compound	system	functional	remark	average bond length d_avg of surface Cl coordinated to 3 metal atoms [Å]	mean net Bader charge of surface Cl coordinated to 3 metal atoms [e]	average bond length d_avg of surface O coordinated to 3 metal atoms [Å]	mean net Bader charge of surface O coordinated to 3 metal atoms [e]	average bond length d_avg of surface O coordinated to 4 metal atoms [Å]	mean net Bader charge of surface O coordinated to 4 metal atoms [e]
unsupported (0001) film of hexagonal (P-3m1) La2O3, 4 cation layers thick	indexed on a 3.9 × 3.9 × 6.1 Å cell, 2×2 cell, with 1 × (O replaced by 2 Cl) on each face per 53 Å² cell	r²SCAN+rVV10	not checked against measurements; the film left that phase as it relaxed, and what it became depends on the search	2.99	-0.76	2.28	-1.32	2.46	-1.37